compound & symmetry & case & theory & remark & result \\
\hline
TiTe$_{5}$ & No. 63 & freestanding sheet, layer count 1 & MGGAC & - & work function 4.56 eV \\
ordered Cd$_{0.4}$Hg$_{0.6}$Te & No. 44 & (100) face, 6.9 Å thin film & r2SCAN meta-GGA & - & calculated smallest direct gap 1.329 eV \\
ordered Mg$_{0.125}$Cd$_{0.875}$Te & No. 8 & chlorine at the tellurium position (Cl$_{Te}$) (site 3 of 8), 1 out of 24 & r2SCAN+D4+SOC & doubtful: it includes the strain energy of another functional's geometry & substitution energy 0.48 eV \\
NbRhAs & Pnma & - & HSE06 hybrid DFT & - & calculated band gap 0.00 eV \\
MgNi$_{2}$P$_{2}$ & No. 139 & (100) face, 7.6 Å thin film & HSE06 hybrid DFT & - & work function 4.47 eV \\
CoAl$_{3}$ & No. 194 & (0001) face, 11.2 Å thin film & BEEF-vdW & - & density of states within about 0.2 eV of the Fermi level 0.614 states/eV per atom \\
Zr$_{2}$MoGe$_{6}$ & No. 21 & neutral vacant molybdenum site (Va$_{Mo}$), supercell of 36 atoms & rVV10 & - & density of states within about 0.4 eV of the Fermi level 0.383 states/eV per atom \\
ordered In$_{0.2}$Al$_{0.8}$P & No. 82 & (100) face, 13.1 Å thin film & HISS & - & calculated band gap 1.51 eV \\